Simulation summary

the reaction HCOOH* → HCO* + OH* on Ir(211) precovered with 1.6 (EtCp) per nm², 1.82 nm² cell
functional: optB88-vdW//rev-vdW-DF2
remark: the same calculation in rev-vdW-DF2 missed its lab check on clean surfaces' barriers; the clean surface's cell may differ in width
transition-state destabilisation relative to the clean surface, both energies referenced to the gas (positive = less stable): 0.08 eV

the reaction Ru(Me-amd)2(CO)2* → Ru(Me-amd)(CO)2* + Me-amd* on Ru(0001) precovered with 4.4 C2H5 per nm², 1.59 nm² cell, Me-amd: N,N'-dimethylacetamidinate
functional: r2SCAN+rVV10//rev-vdW-DF2
remark: the same calculation in rev-vdW-DF2 missed its lab check on clean surfaces' barriers; the layer rearranges into a higher form than its reference, and a lower one may exist; the search may have missed a lower arrangement of the layer; the clean surface was searched harder than the layer; DFT didn't follow the whole path; it binds differently on the clean surface
transition-state destabilisation relative to the clean surface, both energies referenced to the gas (positive = less stable): 3.03 eV

the reaction CH3OH* → CH3O* + H* on Mo(321) precovered with 2.4 (Cp) per nm², 1.67 nm² cell
functional: optB88-vdW//rev-vdW-DF2
remark: the same calculation in rev-vdW-DF2 missed its lab check on clean surfaces' barriers; the layer has a lower arrangement that the search missed; the clean surface's cell may differ in width
transition-state destabilisation relative to the clean surface, both energies referenced to the gas (positive = less stable): 0.32 eV

Rh(Me-amd)(CO)2(ads) → Rh(CH3NC(CH3)NCH2)(CO)2(ads) + H(ads) on the Rh(111) surface precovered with 11.4 Al atoms per nm², 1.57 nm² cell, Me-amd: N,N'-dimethylacetamidinate
functional: optB88-vdW//rev-vdW-DF2
remark: the same calculation in rev-vdW-DF2 missed its lab check on clean surfaces' barriers; the layer has a lower arrangement that the search missed; the surface itself rearranges; the search may have missed a lower arrangement of the layer; it binds differently on the clean surface
transition-state destabilisation relative to the clean surface, both energies referenced to the gas (positive = less stable): -0.08 eV